| crystal | system | theory | remark | core-level Ga 2p binding-energy shift (relative to its element's mean in the defect-free film) [eV] |
|---|---|---|---|---|
| amorphous GaZnO_x (Ga/Zn = 5/1) | Ga atom (with a share of the trapped electrons; neighbours O at 1.91, 1.91 and 2.05 Å; nearest metal Ga at 2.47 Å; 2.55 Å from the defect) at interstitial H (charge -1; as a hydroxyl; nearest metals Ga at 2.3 Å, Zn at 2.4 Å, Ga at 2.6 Å, Ga at 3.1 Å and Zn at 3.2 Å) | LAK ΔSCF on r2SCAN geometries | not checked against measurements; a learned potential made the glass; metals trap two of the electrons; without the cell's charged background, about 0.2 eV higher per unit of positive charge | -0.41 |